{"formula": "rhombohedral samarium oxyfluoride", "xc": "r2SCAN+SOC", "magnetic moment [μ_B/atom]": 1.66}
{"formula": "Co3Cu", "case": "(11-20) thin film, around 7 Å thick, {110} surface in the parent cubic setting, substitutional Pt on the outermost Cu sites", "xc": "DFT-HSE06", "magnetic moment [μ_B/atom]": 1.49}
{"formula": "W4Mn", "sg": "I4/m", "case": "(100) surface, 3.4 Å film", "xc": "DFT-PBEsol", "magnetic moment [μ_B/atom]": 0.50}
{"formula": "TiVO4", "sg": "Pmma", "case": "(100) surface, 3.8 Å film", "xc": "DFT-PBEsol", "magnetic moment [μ_B/atom]": 0.11}
{"formula": "Mn2SnF6", "sg": "P-31m, #162", "xc": "DFT-PBEsol", "magnetic moment [μ_B/atom]": 1.11}
{"formula": "PdFe4Ni2", "sg": "P-1, #2", "xc": "HISS", "magnetic moment [μ_B/atom]": 2.06}
{"formula": "FeCo2 (110)", "sg": "C2/m, #12", "case": "thickness t = 13.6 Å", "xc": "DFT-HSE06", "magnetic moment [μ_B/atom]": 2.32}
{"formula": "YMn3Ga4O12", "sg": "Im-3, #204", "xc": "DFT-r2SCAN", "remark": "not the ground state", "magnetic moment [μ_B/atom]": 0.60}
{"formula": "Nb2TiVO8 (100)", "sg": "Cmmm, #65", "case": "thickness t = 9.9 Å", "xc": "r2SCAN+D3(BJ)-ATM", "magnetic moment [μ_B/atom]": 0.25}
{"formula": "Ba3FeSn2O9", "sg": "P-3m1, #164", "xc": "DFT-PBEsol", "magnetic moment [μ_B/atom]": 0.27}
{"formula": "Cr2Rh3Pt4", "sg": "C2/m", "case": "(100) surface, 8.1 Å film", "xc": "vdW-DF-cx", "remark": "not the ground state; doubtful", "magnetic moment [μ_B/atom]": 0.40}
{"formula": "HfFePtAl (110)", "sg": "F-43m, #216", "case": "thickness t = 4.4 Å", "xc": "DFT-PBEsol", "magnetic moment [μ_B/atom]": 0.18}